compound; symmetry; case; method; third-order force as a percentage of the second-order force for classical thermal displacements; four-phonon percentage of the total scattering rate of heat-carrying phonons; off-diagonal contribution to lattice thermal conductivity in percent
CaF8Mg2Zn; Cmmm; at 600 K; r2SCAN; 29; 23; 27
spinel-type Al2HgSe4; -; at 300 K; r2SCAN; 18; 9; 12
O10P2Sn5; P-1; at 300 K; r2SCAN; 14; 26; 36
Y2GeO5; C2/c; at 300 K; r2SCAN; 15; 8; 17
BaIrO6Rh; P312; at 300 K; r2SCAN; 16; 10; 4
Ru2SbAs3; Pm; at 600 K; r2SCAN; 18; 10; 1
Co10Ge3O16; R-3m; at 600 K; r2SCAN+U; 23; 9; 19
ordered Ba0.25Sr0.25Ca0.5Te; P2/m; at 600 K; r2SCAN+rVV10; 28; 16; 7
CaLa2O6Ti; P21/c; at 300 K; r2SCAN; 14; 10; 17
BiInTe2; R3m; at 300 K; r2SCAN+rVV10; 27; 18; 16
CrGaO4Zn; Imma; at 600 K; r2SCAN+U; 21; 8; 4
ordered Zr0.5Ti0.5O2; P2/c; at 600 K; r2SCAN; 18; 11; 25